First-principles data

| formula | symmetry | case | functional | remark | ⁶⁹Ga isotropic hyperfine coupling [MHz] | ⁶⁹Ga anisotropic hyperfine parameter b (A∥ = a + 2b) [MHz] |
|---|---|---|---|---|---|---|
| wurtzite GaN | P63mc | W on Ga's site, charge +1, spin 1, about C3v symmetry, nucleus: Ga with 4 N at 1.94 to 1.98 Å, 3.28 Å from the atom with the most spin, mean of 3 alike | DD-PBE0 on HSE06 geometries | the isotropic part lacks core polarization | 45.3 | 2.43 |
| beta-Ga2O3 | C2/m | N–Zn complex (NO–ZnGa), charge +2, spin 1, on the Ga site with 4 O at a mean 1.84 Å and the O site with 3 Ga at a mean 1.91 Å, about C1 symmetry, nucleus: Ga with 4 O at 1.78 to 2.05 Å, 2.77 Å from the atom with the most spin | r2SCAN on HSE06 geometries | the ground state is unsure; the isotropic part lacks core polarization; in a test radical the isotropic part was over 25% off the all-electron value | 41.7 | 5.77 |
| zinc-blende GaAs | F-43m | Si on As's site next to a vacancy of As, charge -1, spin 1/2, about C1 symmetry, nucleus: Ga with 4 As at 2.44 to 2.46 Å, 4.12 Å from the atom with the most spin | r2SCAN on HSE06 geometries | this charge is never the stable one; the isotropic part lacks core polarization; in a test radical the isotropic part was over 25% off the all-electron value | 147 | 6.37 |
| zinc-blende GaP | - | Mg–vacancy complex (MgGa–VP), charge +1, spin 1/2, about C3v symmetry, nucleus: Ga with 4 P at 2.36 to 2.39 Å, 3.66 Å from the atom with the most spin, mean of 6 alike | r2SCAN on HSE06 geometries | this charge is never the stable one; the isotropic part lacks core polarization; in a test radical the isotropic part was over 25% off the all-electron value | 25.6 | 2.02 |